Computed values

We ran r²SCAN+rVV10 on PtSnSe (space group Pmn2$_{1}$, orthorhombic) and found that its net magnetization is 0.00 μB/atom.
When ZrMo (space group Pm-3m, cubic) is calculated with DFT-r2SCAN, the net magnetization is 0.00 μB/atom.
When T-YNbO$_{4}$ is calculated with r²SCAN+rVV10, the net magnetization is 0.00 μB/atom.
We ran DFT-HSE06 on K$_{2}$NbSbO$_{6}$ (space group I4/mmm, tetragonal) and found that its net magnetization is 0.00 μB/atom.